We ran r2SCAN+rVV10 on Cs(NH3)2NH2 in C2221, #20 and found that its shortest N–H distance is 1.02 Å and its shortest Cs–N distance is 3.05 Å.
We ran r²SCAN on SrPt6Au6 in Immm, #71 and found that its Fermi-level DOS projected onto Sr 4d orbitals (per eV per Sr atom) is 0.12, its Fermi-level DOS projected onto Pt 5d orbitals (per eV per Pt atom) is 0.67 and its Fermi-level DOS projected onto Au 5d orbitals (per eV per Au atom) is 0.17.
When C10H12O4 in P-1, #2 is calculated with r2SCAN+rVV10, the formation enthalpy is -0.31 eV/atom.
We ran r2SCAN+rVV10 on SrZn2Sb2 in Amm2, #38 and found that its CIE L* is 72, its CIELAB a* (+ red, − green) is -1, its yellowness (b*) is -7 and its metric chroma C*ab is 7.
When NiCu4Zn15 in P4/mmm is calculated with r²SCAN, the 3d orbital population per Ni atom (occupied states) is 9.1, the occupied Ni 3d band centre relative to EF is -1.87 eV, the 3d orbital population per Cu atom (occupied states) is 9.8, the occupied Cu 3d band centre relative to EF is -3.69 eV, the 3d orbital population per Zn atom (occupied states) is 10 and the occupied Zn 3d band centre relative to EF is -8.04 eV.
When Eu2MgNbO6 in P21/c is calculated with r²SCAN, the shortest Nb–O distance is 1.99 Å, the shortest Mg–O distance is 2.07 Å and the shortest Eu–O distance is 2.38 Å.
We ran r2SCAN+rVV10 on Rb2NbSe3 in P-1, #2 and found that its electron effective mass at 19° from [1−1−1] is 1.3 mₑ, its electron effective mass at 21° from the b axis is 3.8 mₑ and its electron effective mass at 18° from [1−11] is 5.8 mₑ.
When Ni3PdSi4 in P21/m, #11 is calculated with r²SCAN, the 44 component of the elastic stiffness tensor in Voigt notation is 99.6 GPa, the 55 component of the elastic stiffness tensor in Voigt notation is 128 GPa, the 66 component of the elastic stiffness tensor in Voigt notation is 118 GPa, the 15 component of the elastic stiffness tensor in Voigt notation is -2.7 GPa, the 25 component of the elastic stiffness tensor in Voigt notation is -1.2 GPa and the 35 component of the elastic stiffness tensor in Voigt notation is -1.3 GPa.